{"compound": "rhombohedral YUCl₆", "space_group": "R3̄", "method": "r²SCAN+U", "yttrium 4d occupation number per atom": 1.5, "uranium 6d occupation number per atom": 1.6, "uranium 5f occupation number per atom": 3.2, "centroid of the occupied U 5f PDOS (E_VBM = 0) [eV]": -0.07, "chlorine 3p occupation number per atom": 5.4, "centroid of the occupied Cl 3p PDOS (E_VBM = 0) [eV]": -3.94}
{"compound": "tetragonal Sc₅Zn₂Te", "space_group": "I4/mcm", "method": "r²SCAN", "volume scaling exponent of the magnetic moment": 0.43, "bulk modulus B [GPa]": 71.5}
{"compound": "Ag2Br6Cl", "space_group": "C2/c", "method": "r²SCAN+rVV10", "closest Br–Br contact distance [angstrom]": 2.36, "Ag–Cl nearest-neighbor distance [angstrom]": 2.59, "Ag–Br nearest-neighbor distance [angstrom]": 2.64}
{"compound": "Tl2PbNpS4", "space_group": "P2/m", "method": "r²SCAN+rVV10", "largest on-site spin moment (sphere-integrated) [Bohr magnetons]": 2.96}
{"compound": "orthorhombic C₃H₅N", "space_group": "Pnma", "method": "r²SCAN + spin-orbit coupling", "spin splitting of the valence band [meV]": 0.00, "valence-band spin-splitting coefficient α [eV Å]": 0.00, "CB spin splitting [meV]": 0.00, "spin-splitting parameter α of the conduction band [eV Å]": 0.00}
{"compound": "monoclinic Ca₂TiTaO₆", "space_group": "P2₁/m", "method": "r²SCAN+U", "density-of-states mass of conduction electrons [m0]": 2.0, "effective density of states for electrons at T = 300 K [per cm³]": 7.1e+19, "energy distance to the next-lowest conduction band with the same spin orientation [eV]": 0.09, "hole mass [m0]": 3.4, "density of states effective mass of holes [m0]": 5.4, "effective density of states for holes at T = 300 K [per cm³]": 3.2e+20}
{"compound": "tetragonal SrZnGa₃", "space_group": "I4̄m2", "method": "r²SCAN", "zinc 3d occupation number per atom": 10, "occupied Zn 3d band centre relative to EF [eV]": -7.55, "gallium 4s occupation number per atom": 1.2, "occupied Ga 4s band centre relative to EF [eV]": -6.70, "gallium 4p occupation number per atom": 2.6, "occupied Ga 4p band centre relative to EF [eV]": -3.02}
{"compound": "C16H14O6", "space_group": "P-1", "method": "r²SCAN+rVV10", "average Bader charge of C [e]": 0.34, "average Bader charge of H [e]": 0.11, "average Bader charge of O [e]": -1.16}
{"compound": "rhombohedral NaTbSeS", "space_group": "R3m", "method": "r²SCAN", "cell volume per atom [Å^3/atom]": 24.2}
{"compound": "dehydroxylated pyrophyllite (Al₂Si₄O₁₁)", "method": "r²SCAN+rVV10", "mh at 30° to [100] [m0]": 3.1, "effective mass of holes at 30° to the ac-plane normal [m0]": 8.2}
{"compound": "triclinic ZrI₅", "space_group": "P1̄", "method": "r²SCAN+rVV10", "Zr–I nearest-neighbor distance [angstrom]": 2.70, "closest I–I contact distance [angstrom]": 2.89}
{"compound": "monoclinic Na₂PdH₂F₈", "space_group": "C2/m", "method": "r²SCAN", "cell volume per atom [Å^3/atom]": 11.2}